First-principles data

* α-Ga2O3 in R-3c, neutral O vacancy, 40-atom cell, O-rich: r2SCAN+rVV10 (remark: doubtful: it includes the strain energy of another functional's geometry) E_f 5.40 eV
* D022-TiGa3 in I4/mmm, neutral H interstitial, 36-atom cell, Ti-rich: PET-OMat-S (machine-learned potential) E_f 0.57 eV
* Ti5MoIr6 in Pm, neutral Ir vacancy (site 4 of 6), 24-atom cell, from the pure elements: PBE (remark: doubtful: it includes the strain energy of another functional's geometry) E_f 1.99 eV
* Cu6SeS5 in P3m1, neutral Cu vacancy (site 1 of 6), 36-atom cell, from the pure elements: r²SCAN E_f 0.54 eV
* AsGa4P2Sb in I-4, neutral gallium-on-arsenic antisite, 40-atom simulation cell, with respect to the elemental phases: PBEsol E_f 1.86 eV
* 6H-ZnS in P63mc, neutral Zn interstitial, 36-atom cell, Zn-rich: PET-MAD-S 1.6 (machine-learned potential) E_f 2.92 eV
* AlGaNP in P3m1, neutral missing phosphorus atom (next to 1 Al and 3 Ga), (0001) biaxial strain ε = -1% (indexed on the ordered crystal's axes), 32 atoms per cell, elemental reference states: SevenNet-0+D3(BJ) (machine-learned potential) E_f 0.62 eV
* ThRh3 in Pm-3m, neutral Th-on-Rh antisite, 32-atom cell, Th-rich: PBEsol (remark: doubtful) E_f -0.03 eV
* Cd2O6SnTi in R3, neutral missing cadmium atom (site 1 of 2), 40-atom simulation cell, with respect to the elemental phases: LAK (remark: doubtful: it includes the strain energy of another functional's geometry) E_f 6.20 eV
* Ba2O6SnTi in Fm-3m, neutral missing oxygen atom, 30-atom simulation cell, with respect to the elemental phases: LDA E_f 4.40 eV
* CdCu2O4 in I41/amd, neutral missing copper atom, 28-atom simulation cell, with respect to the elemental phases: LDA E_f 4.94 eV
* Mo2NbS8W in P1, neutral missing sulfur atom (site 1 of 8), 24-atom simulation cell, with respect to the elemental phases: r2SCAN+rVV10 (remark: doubtful: it includes the strain energy of another functional's geometry) E_f 3.69 eV
* AlGa3N4 in P3m1, neutral missing gallium atom (site 2 of 3), 32-atom simulation cell, with respect to the elemental phases: r²SCAN E_f 7.19 eV
* AlGaN2 in P3m1, neutral native nitrogen interstitial, 48-atom simulation cell, with respect to the elemental phases: MACE-MPA-0 (machine-learned potential) E_f 3.71 eV
* Ga2SeTe in P63mc, neutral missing tellurium atom, 32-atom simulation cell, with respect to the elemental phases: r2SCAN+D3(BJ) E_f 2.61 eV
* natisite-type lithium titanium silicate, neutral lithium-on-titanium antisite, 36-atom simulation cell, with respect to the elemental phases: PBEsol E_f 10.57 eV
* InGaN2 in P3m1, neutral In-on-Ga antisite (site 1 of 4), 48-atom cell, from the pure elements: LDA E_f 0.93 eV
* Mo3S4Se4Ti in Pmm2, neutral missing molybdenum atom (site 1 of 3), 24-atom simulation cell, with respect to the elemental phases: LDA (remark: doubtful: it includes the strain energy of another functional's geometry) E_f 2.93 eV
* Al5As3P2 in R3m, neutral missing arsenic atom (site 3 of 3), 40-atom simulation cell, with respect to the elemental phases: SevenNet-l3i5 (machine-learned potential) E_f 3.66 eV
* perovskite potassium magnesium fluoride in Pm-3m, neutral missing magnesium atom, 40-atom simulation cell, with respect to the elemental phases: SevenNet-0+D3(BJ) (machine-learned potential) E_f 12.22 eV
* C3Hf2Sc in P-3m1, neutral missing scandium atom, 24-atom simulation cell, with respect to the elemental phases: PBE (remark: doubtful: it includes the strain energy of another functional's geometry) E_f 8.29 eV
* Ti2TaNbSi8 in Cm, neutral Si vacancy (site 3 of 6), 24-atom cell, from the pure elements: PET-OMat-S (machine-learned potential) E_f 0.94 eV
* Fe2Ni in I4/mmm, neutral Fe vacancy, under -0.5% of biaxial strain in the (001) plane, 27-atom cell, Fe-rich: LDA E_f 2.07 eV
* Ga3Al5P4Sb4 in R3m, neutral Ga vacancy (site 2 of 3), 48-atom cell, from the pure elements: SevenNet-0+D3(BJ) (machine-learned potential) E_f 0.91 eV